Simulation summary

## Sn₂Ag₃Ni₃ [#38], (001) in-plane biaxial strain of -2%
PBEsol results
a: 4.351 Å
unit-cell edge length b: 5.508 Å
length of lattice vector c: 10.13 Å
volumetric mass density: 10.08 g/cm^3
mean nearest-neighbour distance: 2.653 Å
shortest Ni–X distance (X in the first shell): 2.591 Å